{"formula": "α-cristobalite SiO2(101) with 4.9 single silanols per nm²", "case": "reaction O-H* + TiF4 → O-TiF3* + HF (first ligand exchange), 1.63 nm² cell", "xc": "transition-state theory on HSE06-D3(BJ)//r2SCAN+rVV10 with a ωB97M-V cluster correction", "remark": "r2SCAN+rVV10 missed its lab check on barriers; the products lie above the transition state", "log10 of the rate of crossing the barrier in s⁻¹ (from the gas at 1 Torr, per free site, 200 °C)": 2.3, "log10 of the rate of crossing the barrier in s⁻¹ (from the gas at 1 Torr, per free site, 300 °C)": 1.9, "log10 of the rate of crossing the barrier in s⁻¹ (from the gas at 1 Torr, per free site, 400 °C)": 1.6, "log10 of the rate constant of crossing the barrier in s⁻¹ (from the adsorbed state, 100 °C)": 0.8, "log10 of the rate constant of crossing the barrier in s⁻¹ (from the adsorbed state, 200 °C)": 3.1, "log10 of the rate constant of crossing the barrier in s⁻¹ (from the adsorbed state, 300 °C)": 4.6}
{"formula": "Cl-passivated Si(111)", "case": "reaction H(g) + Cl* → HCl(g) (abstraction by a radical) at a surface Si atom, lateral cell area of 1.15 nm²", "xc": "transition-state theory on r2SCAN+rVV10", "remark": "this method missed its lab check on barriers", "log10 of the rate of crossing the barrier in s⁻¹ (from the gas at 1 Torr, per free site, 400 °C)": 4.7, "log10 of the rate of crossing the barrier in s⁻¹ (from the gas at 1 Torr, per free site, 600 °C)": 5.1, "log10 of the rate of crossing the barrier in s⁻¹ (from the gas at 1 Torr, per free site, 800 °C)": 5.3, "log10 of the rate of crossing the barrier in s⁻¹ (from the gas at 1 Torr, per free site, 1000 °C)": 5.5}